Q: What does GGA-PBEsol give for LiCo2Si (Fm-3m)?
A: The theoretical density is 6.45 g/cm^3 and the N(EF) is 0.46 per eV per atom.

Task: estimate the vdW-DF3-opt2 result for RbBiTeS (No. 160).
Answer: theoretical density 5.72 g/cm^3 and energy above the convex hull of competing phases 14 meV/atom